DFT results

Task: estimate the DFT-r2SCAN result for Ag3Sn (Pmm2).
Answer: orbital-resolved DOS at EF for Ag 4d (eV⁻¹ per Ag atom) 0.045, orbital-resolved DOS at EF for Sn 5s (eV⁻¹ per Sn atom) 0.094 and orbital-resolved DOS at EF for Sn 5p (eV⁻¹ per Sn atom) 0.44

Task: estimate the DFT-r2SCAN result for AlSnF5 (Immm).
Answer: electron density-of-states effective mass 1.4 m_e, effective conduction band density of states (300 K) 3.9e+19 per cm³, spacing of the two lowest CBs 1.66 eV, mh 3.0 m_e, mdh* 13 m_e and effective density of states in the valence band at 300 K 1.2e+21 per cm³